Calculated properties

* TaB2 in P6/mmm, Re migration by the vacancy mechanism, on Ta's site, paired with a vacancy of Ta: r²SCAN (remark: not checked against measurements; the ideal crystal is unstable in this method; activation energies built on it missed their lab check) in-plane migration barrier, (001) plane 4.94 eV, upper bound on the migration barrier for three-dimensional diffusion 7.67 eV, highest transition-state energy among the impurity hops, referenced to the ground-state impurity–vacancy complex 3.86 eV
* tetragonal (P42/nmc) HfO2 with In on 6.25% of the cation sites and compensating vacancies on 1.56% of the O sites, clamped to the polar phase's (001) plane at -2% biaxial strain, in its own lowest orientation, one quasi-random Hf30In2O63 cell: LDA (remark: the same calculation in r2SCAN+rVV10 missed its lab check; the tetragonal cell is distorted, and is tetragonal only on average) energy above the polar Pca2_1 film 31.8 meV per formula unit
* amorphous In-Ga-Zn oxide (In:Ga:Zn = 4:2:3), In atom (with a share of the trapped electrons; neighbours O at 2.08, 2.10, 2.11 and 2.20 Å; nearest metal In at 2.86 Å; 2.07 Å from the defect) at an O vacancy (charge 0; the missing O was bonded to 2 In and 1 Zn; nearest metals In at 1.8 Å, Zn at 2.0 Å, In at 2.1 Å, In at 3.5 Å and Ga at 3.5 Å): r²SCAN (remark: such values missed their lab check, which had only other elements; a learned potential made the glass) indium-115 quadrupolar coupling C_Q 132 MHz, EFG tensor asymmetry 0.40
* splitting of CH₃CCH* into CH₃C* + CH* on the mixed cobalt/silicon-terminated CoSi₂(110) surface: harmonic transition-state theory on RPBE//rev-vdW-DF2 log10 k_fwd (s⁻¹) at 200 °C -5.5, log10 k_fwd (s⁻¹) at 300 °C -2.2, log10 k_fwd (s⁻¹) at 400 °C 0.1, log10 of the backward rate constant in site⁻¹ s⁻¹ at 300 °C and unit coverages -0.7, log10 of the reactive sticking coefficient at 300 °C -5.9
* amorphous Ga-Zn oxide (Ga:Zn = 2:1), Ga atom (bonded to 4 O; 2.65 Å from the defect) at an O vacancy with one H 2.2 Å away (charge -1; as H on metal; the missing O was bonded to 2 Ga and 1 Zn; the metals nearest to the vacant site are Ga at 1.2 Å, Zn at 1.9 Å, Ga at 2.4 Å, Ga at 2.7 Å and Zn at 3.1 Å): LAK on r²SCAN geometries (remark: such values missed their lab check; a learned potential made the glass; metals trap two of the electrons) NQCC C_Q for Ga-71 19.0 MHz
* hexagonal lanthanum(III) oxide in P-3m1, pair made of Sr on the La site and Si on the La site (Sr_La–Si_La), charge +1, spin 1/2, about C1 symmetry, nucleus: O with 4 La at 2.37 to 2.45 Å, 2.88 Å from the atom with the most spin: HSE (remark: a lower, rearranged state exists) ¹⁷O HFC principal value Aii (lowest in magnitude) 1.31 MHz, ¹⁷O HFC principal value Aii (second largest in magnitude) 1.39 MHz, ¹⁷O principal hyperfine coupling constant (largest in magnitude) -16.2 MHz, core correction A1c to the ¹⁷O Fermi-contact hyperfine coupling 4.87 MHz
* Al₀.₂₅Ga₀.₇₅N capped with Si₃N₄ on its polar surfaces, Si atom (bonded to 4 N at 1.65 to 1.86 Å; 3.3 Å from the defect's centre; 5.1 Å into the amorphous Si3N4 from the interface at the metal face (0001) of Al0.25Ga0.75N) at interstitial H (charge +1; 4.7 Å into the amorphous Si3N4 from the interface at the N face (000-1) of Al0.25Ga0.75N) in a stack: HSE06 ΔSCF (remark: atoms' shifts narrowly missed their lab check; one small model of the interface; the frozen core made Si's shifts 12% too large in test molecules) XPS binding-energy shift of Si 2p from the same atom's defect-free value 0.39 eV
* amorphous In-Ga-Zn oxide (In:Ga:Zn = 1:3:2), O atom (bonded to 1 Ga and 2 Zn; to 1 In, 1 Ga and 2 Zn without the defect; 1.90 Å from the defect) at an O vacancy with one H 3.9 Å away (charge -1; as H on metal; the missing O was bonded to 2 Ga and 1 Zn; the metals nearest to the vacant site are Zn at 1.2 Å, Ga at 1.8 Å, Ga at 2.2 Å, Zn at 3.1 Å and Zn at 3.6 Å): r²SCAN (remark: such values missed their lab check; a learned potential made the glass; metals trap two of the electrons, and in HSE06 such forms are almost never as stable as charge +1; includes a lasting rearrangement of the glass) ¹⁷O quadrupole coupling constant (C_Q) 4.61 MHz, EFG tensor asymmetry 0.50
* ligand redistribution AlH(CH₃)Cl(g) + SiH₄(g) → AlH₂Cl(g) + SiH₃CH₃(g): r²SCAN-D4//ωB97X-D3(BJ) (remark: not checked against measurements) 298 K activation enthalpy for the singlet channel measured from the separated-reactant asymptote 85.3 kJ/mol
* dissociation of adsorbed CH₂N into adsorbed CH₂ and N on Pt(111): harmonic transition-state theory on RPBE//rev-vdW-DF2 log10 k_fwd (s⁻¹) at 200 °C -4.2, log10 k_fwd (s⁻¹) at 300 °C -1.1, log10 k_fwd (s⁻¹) at 400 °C 1.0, log10 of the backward rate constant in site⁻¹ s⁻¹ at 300 °C and unit coverages 0.3
* clean InAs(001) beta2(2x4), reaction HCl(g) → Cl* + H* (dissociative adsorption) at the two atoms of one dimer (bare As and bare As), the dimer is a top one, 2.96 nm² cell: transition-state theory on r²SCAN+rVV10 (remark: this method missed its lab check on barriers) log10 of the gas-surface reaction rate in s⁻¹ per free site at a reactant gas pressure of 1 Torr and 400 °C -2.0, log10 of the gas-surface reaction rate in s⁻¹ per free site at a reactant gas pressure of 1 Torr and 550 °C -1.0, log10 of the gas-surface reaction rate in s⁻¹ per free site at a reactant gas pressure of 1 Torr and 700 °C -0.3, log10 k_ads→TS (k in s⁻¹) at 400 °C 4.6, log10 k_ads→TS (k in s⁻¹) at 550 °C 6.0, log10 k_ads→TS (k in s⁻¹) at 700 °C 6.9
* amorphous InGaZnO4 of low density (5.24 g/cm³), O atom (bonded to 2 In and 1 Ga; 2.89 Å from the defect) at an O vacancy (charge +2; the missing O was bonded to 1 In and 2 Ga; nearest metals Ga at 2.0 Å, In at 2.6 Å, Zn at 2.8 Å, Ga at 2.8 Å and Ga at 3.2 Å): LAK on r²SCAN geometries (remark: such values missed their lab check; a learned potential made the glass; includes a lasting rearrangement of the glass) ¹⁷O quadrupole coupling constant (C_Q) 4.86 MHz
* NH₂- and NH-covered beta-phase Si₃N₄(0001) (6.0 and 6.0 per nm², respectively), Ru atom (in a molecule with no bond to the surface; bonded to 10 C) of intact adsorbed Ru(EtCp)2, coverage 0.67 per nm²: HSE06 ΔSCF on r²SCAN+rVV10 geometries (remark: its lab check passed, but had no case like this; its calibration, in a metal, may not carry over; less sure for a transition metal in a compound) Ru 3d5/2 BE (vs. E_vac of the adsorbate-free surface, one-point calibration to experiment) 284.70 eV
* amorphous In-Zn-O with In:Zn = 5:1, O atom (bonded to 2 In and 2 Zn at 1.96 to 2.39 Å), defect-free, quenched sample 4: LAK on r²SCAN geometries (remark: such values missed their lab check; a learned potential made the glass; the sign means little, as η is near 1) ¹⁷O quadrupole coupling constant (C_Q) 1.34 MHz
* fluorinated monoclinic HfO2(-111), with 18.3 F per nm², reaction Hf* + 4 F* + 2 Hdmae(g) → Hf vacancy + HfF2(dmae)2(g) + 2 HF(g) (dmae = 2-dimethylaminoethoxide) at a top Hf atom (originally bonded to 6 F; already out on the surface, 6.3 Å from its lattice site), in a rebuilt form of the surface, 1.31 nm² cell: RPBE//r²SCAN+rVV10 (remark: r2SCAN+rVV10 missed its lab check on which materials etch; the last uptake includes an O atom's return to its site; the surface has many rebuilt forms, and lower ones may exist; the surface is metastable, as it has a lower form) energy change of the overall reaction per etched atom 1.59 eV
* cubic MgZn₃Se₄ in P-43m, interstitial Cu atom (Cuᵢ), an ordered alloy, with the pure elements as reservoirs: rev-vdW-DF2 with HSE06 band edges (remark: a lower state may be missing; not checked against measurements) defect formation energy with EF halfway between the VBM and CBM 1.12 eV, energetically most favorable charge state, Fermi level halfway between VBM and CBM 1 e
* amorphous In-Ga-O with In:Ga = 1:1, O atom (bonded to 3 In and 1 Ga; to 3 In without the defect; 2.69 Å from the defect) at an O vacancy holding one H (charge -1; as H on metal; the missing O was bonded to 3 In and 1 Ga; nearest metals Ga at 1.9 Å, In at 2.4 Å, In at 2.6 Å, In at 2.7 Å and In at 3.1 Å): HSE06 on r²SCAN geometries (remark: such values missed their lab check; a learned potential made the glass; it may ionize in a larger cell; metals trap two of the electrons, and in HSE06 such forms are almost never as stable as charge +1; includes a lasting rearrangement of the glass) ¹⁷O quadrupole coupling constant (C_Q) -1.72 MHz
* an extra Ag atom in amorphous Al3O3N, charge 0, mean over cells' lowest sites: HSE06 on r²SCAN geometries (remark: not checked against measurements; a learned potential made the glass) formation energy with μ_Ag set to the energy of an isolated Ag atom 0.70 eV
* rutile GeO2 in P42/mnm, Os on Ge's site, charge +1, spin 3/2, about D2h symmetry, nucleus: O with 3 Ge at 1.88 to 1.91 Å, 3.45 Å from the atom with the most spin, mean of 4 alike: HSE (remark: the ground state is unsure) isotropic ¹⁷O HFCC -2.75 MHz, ¹⁷O anisotropic HFCC A_aniso (A∥ = A_iso + 2A_aniso) -0.52 MHz, e²qQ/h for ¹⁷O 8.17 MHz, asymmetry parameter of the electric-field-gradient (EFG) tensor 0.12, Voronoi spin population of the atom 0.010 electrons, local s-channel spin population (PAW-sphere projection) 0.001 electrons
* Ag in place of one Mo atom 1.7 Å below the Si-terminated hexagonal MoSi2(10-11) surface, Ag relaxes off the site: r²SCAN+rVV10 on rescaled rev-vdW-DF2 geometries (remark: the same calculation in rev-vdW-DF2 missed its lab check on pure metals) E_sub (Ag replacing Mo, solid Ag and Mo as references) 2.36 eV, energy of segregation from the corresponding site 4.6 Å deep to this site (negative if favorable) -1.36 eV
* amorphous As₂Se₃ network, reaction As-As + HCl → As-Cl + H-As of one molecule with one As-As bond, mean over 3 typical bonds: PBE0-D3(BJ) on r²SCAN+rVV10 geometries (remark: barely checked against measurements; a learned potential made the glass; probably about 0.2 eV too low, to judge by coupled cluster on molecules; many such bonds gave no path; at some sites the attacked bond doesn't fully break) relative TS energy ΔETS (w.r.t. the gas-phase reactant and guest-free glass) 1.33 eV, barrier height from the molecule's lowest-energy configuration adjacent to the bond 1.53 eV
* amorphous Ga-Zn-O with Ga:Zn = 5:1, O atom (bonded to 3 Ga; 3.07 Å from the defect) at an O vacancy with one H 3.9 Å away (charge -1; as H on metal; the missing O was bonded to 2 Ga and 2 Zn; the metals nearest to the vacant site are Ga at 1.4 Å, Ga at 1.7 Å, Ga at 2.1 Å, Ga at 3.0 Å and Ga at 3.6 Å): LAK on r²SCAN geometries (remark: such values missed their lab check; a learned potential made the glass; metals trap two of the electrons) ¹⁷O quadrupole coupling constant (C_Q) -5.44 MHz
* dissociation of adsorbed SiH₄ into adsorbed SiH₃ and H on the F-covered, Si-terminated NbSi₂(10-12) surface (16.3 F nm⁻²), 1.53 nm² cell: harmonic transition-state theory on rev-vdW-DF2 (remark: this method missed its lab check on clean surfaces' barriers; the surface itself rearranges; it may split as it lands; the layer has a lower arrangement that the search missed; the layer rearranges into a higher form than its reference, and a lower one may exist; may include a further rebuilding of the surface) log10 k_fwd (s⁻¹) at 200 °C -5.4, log10 k_fwd (s⁻¹) at 300 °C -2.6, log10 k_fwd (s⁻¹) at 400 °C -0.6
* amorphous Ga-Zn-O with Ga:Zn = 1:5, Zn atom (neighbours O at 1.92, 1.96, 1.99 and 2.10 Å; nearest metal Zn at 2.77 Å; 4.54 Å from the defect) at an O vacancy with one H 3.4 Å away (charge 0; as H on metal; the missing O was bonded to 1 Ga and 3 Zn; the metals nearest to the vacant site are Ga at 1.6 Å, Zn at 1.9 Å, Zn at 2.4 Å, Zn at 2.5 Å and Zn at 3.3 Å): LAK on r²SCAN geometries (remark: a learned potential made the glass; the structure isn't a minimum in HSE06; this form is never the stable one in HSE06) l = 0 component of the spin population in the atom's PAW augmentation sphere 0.002 electrons, spin-up minus spin-down p occupancy of the atom's PAW sphere 0.003 electrons, d contribution to the atomic spin moment inside the PAW sphere 0.003 electrons
* zinc-blende InP in F-43m, O on P's site next to P on In's site, charge +3, C3v symmetry, local vibrational mode: the 3rd highest of 5 found about its light atoms: r²SCAN (remark: may lie within the host's longitudinal optical band) fraction of the mode's kinetic energy on one P atom 2.28 Å from the defect P (largest among 3 such atoms) 0.21, E_kin(atom)/E_kin(mode) for P at 2.28 Å from the defect P (rank 2 of 3 such atoms, largest share first) 0.21, mode kinetic energy fraction on the 3rd largest contributor of the 3 P neighbours 2.28 Å from the defect's P 0.21, KE(defect P)/KE(mode) 0.16, KE(defect O)/KE(mode) 0.09
* reaction Ru(acac)3* → Ru(CH3C(O)CC(CH3)O)(acac)2* + H* on Al-terminated RuAl(100) precovered with 11.2 H per nm², 1.61 nm² cell, acac: acetylacetonate: rev-vdW-DF2 (remark: this method missed its lab check on clean surfaces' barriers; the barrier may be far too high, as the path may not begin at the reactant's lowest pose) transition-state energy relative to the adsorbed reactant 2.36 eV
* B4 zinc(II) oxide, Os on the Zn site (Os_Zn), charge +1, spin 3/2, about Cs symmetry, nucleus: O with 4 Zn at 1.97 to 1.98 Å, 3.44 Å from the atom with the most spin: HSE (remark: the ground state is unsure) isotropic ¹⁷O HFCC -9.40 MHz, ¹⁷O anisotropic HFCC A_aniso (A∥ = A_iso + 2A_aniso) -1.39 MHz, e²qQ/h for ¹⁷O 0.37 MHz, asymmetry parameter of the electric-field-gradient (EFG) tensor 0.13, Voronoi spin population of the atom 0.030 electrons, local s-channel spin population (PAW-sphere projection) 0.003 electrons
* amorphous In-Zn-O with In:Zn = 1:3, O atom (neighbours Zn at 1.84 Å (which has 4 O), Zn at 1.84 Å (4 O), In at 2.11 Å (4 O); H at 2.26 Å; 2.26 Å from the defect) at an O vacancy with one H 4.1 Å away (charge -1; as H on metal; the missing O was bonded to 1 In and 3 Zn; the metals nearest to the vacant site are In at 1.4 Å, Zn at 1.8 Å, Zn at 2.1 Å, Zn at 2.7 Å and Zn at 3.3 Å): LAK ΔSCF on r²SCAN geometries (remark: not checked against measurements; a learned potential made the glass; it may ionize in a larger cell; metals trap two of the electrons, and in HSE06 such forms are almost never as stable as charge +1; without the cell's charged background, about 0.2 eV higher per unit of positive charge) EB(O 1s) − ⟨EB(O 1s, defect-free film)⟩ -1.21 eV
* non-crystalline In–Ga–Zn oxide with [In]:[Ga]:[Zn] = 5:1:6, O atom (bonded to 2 In and 2 Zn; 3.25 Å from the defect) at an O vacancy (charge +2; the missing O was bonded to 2 In and 2 Zn; nearest metals Zn at 2.2 Å, In at 2.2 Å, Zn at 2.6 Å, In at 2.6 Å and Ga at 3.3 Å): HSE06 on r²SCAN geometries (remark: such values missed their lab check; a learned potential made the glass) ¹⁷O quadrupole coupling constant (C_Q) 2.23 MHz
* N₂H₄ on the (0001) face of ruthenium precovered by 1,3-cyclohexadiene at 1.9 per nm², 1.59 nm² cell, chd: 1,3-cyclohexadiene: RPBE//rev-vdW-DF2 (remark: the same calculation in rev-vdW-DF2 missed its lab check on clean surfaces) E_ads (negative if bound) -0.21 eV
* polar orthorhombic (Pca21) ZrO2 with Al on 6.25% of the cation sites and compensating vacancies on 1.56% of the O sites, with the dopants filling adjacent cation planes in turn, normal to the polar phase's c axis, stress-free, Zr30Al2O63 cell, single domain, axis 1 the long one and 3 along the polarization as counted from fluorite: r²SCAN (remark: not checked against measurements) 33 component of the piezoelectric strain tensor d -2.7 pm/V, 31 component of the piezoelectric strain tensor d -7.7 pm/V, 32 component of the piezoelectric strain tensor d -1.7 pm/V, 15 component of the piezoelectric strain tensor d -8.4 pm/V, 24 component of the piezoelectric strain tensor d 7.6 pm/V, film piezoelectric modulus d33,f under substrate clamping, along c -4.72 pm/V
* gaseous Ga(NCO)2, name: bis(isocyanato)gallium: G0W0@ωB97X-D3(BJ)//ωB97X-D3(BJ) (remark: not checked against measurements) binding energy of occupied level 1 counted down from the HOMO, degenerate levels counted once 9.3 eV, binding energy of occupied level 2 counted down from the HOMO, degenerate levels counted once 11.3 eV, binding energy of occupied level 3 counted down from the HOMO, degenerate levels counted once 11.8 eV, binding energy of occupied level 4 counted down from the HOMO, degenerate levels counted once 12.4 eV, binding energy of occupied level 5 counted down from the HOMO, degenerate levels counted once 15.6 eV, binding energy of occupied level 6 counted down from the HOMO, degenerate levels counted once 16.0 eV